At the PBE0-D3(BJ)//ωB97X-D3(BJ) level, the gas-phase dissociative ionization e⁻ + tBuNHNH2 → CH3C(CH2)(CH3)NHNH2⁺ (rearranged) + H + 2 e⁻ (parent molecule: tert-butylhydrazine) shows a 0 K thermochemical limit for the reaction of 8.81 eV.

According to RPBE//rev-vdW-DF2, the (110) surface of ScSi [Cmcm] (outer planes as cut: Sc/Sc/Si/Si at depths of 0.0/1.0/2.1/2.7 Å, axes: 4.0 × 9.9 × 3.7 Å) (remark: not checked against measurements) has a vacuum work function of 3.36 eV.

According to HSE06 on r²SCAN geometries, an In atom (with a share of the trapped electrons; neighbours O at 2.15, 2.22 and 2.36 Å; nearest metal Zn at 2.72 Å; 3.9 Å from the defect) at interstitial H (charge -1; as a hydroxyl; nearest metals Zn at 2.5 Å, Zn at 2.5 Å, Zn at 3.2 Å, Ga at 3.6 Å and In at 3.6 Å) in low-density a-InGaZnO₄ (ρ = 4.75 g/cm³) (remark: such values missed their lab check, which had only other elements; a learned potential made the glass; metals trap two of the electrons, and in HSE06 such forms are almost never as stable as charge +1) has a ¹¹⁵In NQCC (C_Q) of -375 MHz and a quadrupole asymmetry parameter η of 0.51.

At the optB88-vdW//r²SCAN+rVV10 level, the reaction Mo(CO)6 → Mo(CO)5* + CO* at a full inhibitor layer of pyrrole (bound by pyrrole → C4H4N* + ½ H2; 4.7 per nm²), less one molecule per cell, on bare W(110) (1.48 nm² cell) (remark: not checked against measurements; from a constrained structure, not a true saddle) shows an apparent activation energy relative to the separated reactants of -0.19 eV, a transition-state energy relative to the adsorbed state of 0.81 eV and a shift of the transition-state energy by the inhibitor, inhibited less uninhibited surface, each at its best site of 4.31 eV.